MoNBr$_3$* → MoNBr$_2$* + Br* on the Mo/N-terminated β-Mo$_2$N(001) surface
functional: harmonic transition-state theory on RPBE//rev-vdW-DF2
remark: the barrier may be far too high, as the path may not begin at the reactant's lowest pose
log10 of the forward rate constant in s⁻¹ (200 °C): 9.6
log10 of the forward rate constant in s⁻¹ (300 °C): 10.1
log10 of the forward rate constant in s⁻¹ (400 °C): 10.5
log10 of the backward rate constant in s⁻¹ (300 °C, per site at unit coverages): 9.1